Calculated properties

intermetallic Sc2RuAl3 [P63/mmc], dilute limit of La doping by DFT (r2SCAN) (remark: it replaces Sc) → heat of solution at saturation 0.63 eV, change of volume 11.0 Å³ per solute atom
epsilon-Ag3Sn [Pmmn], dilute Zn solute by DFT (r2SCAN) (remark: it replaces Sn) → heat of solution at saturation 0.15 eV, change of volume -9.2 Å³ per solute atom
In4Sb3As [P-43m], dilute limit of Al doping by r²SCAN+rVV10 (remark: it replaces In) → heat of solution at saturation 0.39 eV, change of volume -12.4 Å³ per solute atom
tetragonal molybdenum monoboride, dilute Ba substitutional on Mo by DFT (r2SCAN) → heat of solution at saturation 8.76 eV, change of volume 14.7 Å³ per solute atom
NiPt3Si4 (nickel platinum silicide) [P21/m], dilute limit of Ir doping by DFT (r2SCAN) (remark: it replaces Ni) → heat of solution at saturation -0.08 eV, change of volume 3.7 Å³ per solute atom
η-AuSn4 [Ccce], dilute Ti solute by DFT (r2SCAN) (remark: it replaces Sn) → heat of solution at saturation 0.81 eV, change of volume -10.2 Å³ per solute atom, solute moment 1.0 μB
Ti3VN4 (titanium vanadium nitride) [Pm-3m], dilute O substitutional on N by DFT (r2SCAN) → heat of solution at saturation 0.25 eV, change of volume 1.1 Å³ per solute atom
cubic dititanium carbide, dilute B substitutional on C by DFT (r2SCAN) → heat of solution at saturation 0.90 eV, change of volume 2.4 Å³ per solute atom
Bi8Se9 (bismuth selenide) [R-3m], dilute limit of Ca doping by r²SCAN+rVV10 (remark: it replaces Bi) → heat of solution at saturation 0.15 eV, change of volume -7.2 Å³ per solute atom
anti-CdCl2-type yttrium hypocarbide, dilute limit of Si doping by r²SCAN+rVV10 (remark: it replaces C) → heat of solution at saturation 1.72 eV, change of volume 17.3 Å³ per solute atom
intermetallic TbAgPb [P63mc], dilute limit of Mn doping by DFT (r2SCAN) (remark: it replaces Ag; 4f moments left out) → heat of solution at saturation 0.35 eV, change of volume -1.5 Å³ per solute atom, solute moment 4.1 μB
antiperovskite Sc3InN, dilute limit of Te doping by DFT (r2SCAN) (remark: it replaces In) → heat of solution at saturation 1.47 eV, change of volume -1.2 Å³ per solute atom
Mn3B4 (manganese boride) [Immm], dilute limit of Al doping by DFT (r2SCAN) (remark: it replaces Mn) → heat of solution at saturation 0.46 eV, change of volume 1.6 Å³ per solute atom
orthorhombic ruthenium diboride, dilute limit of Te doping by DFT (r2SCAN) (remark: it replaces B) → heat of solution at saturation 7.22 eV, change of volume 18.6 Å³ per solute atom
Ti2GeSi3 [Pmmn], dilute B solute on Si's site by DFT (r2SCAN) → heat of solution at saturation 1.47 eV, change of volume -7.5 Å³ per solute atom
Ti4BN2 [Cmcm], dilute limit of Cu doping by DFT (r2SCAN) (remark: it replaces B) → heat of solution at saturation 0.33 eV, change of volume 7.2 Å³ per solute atom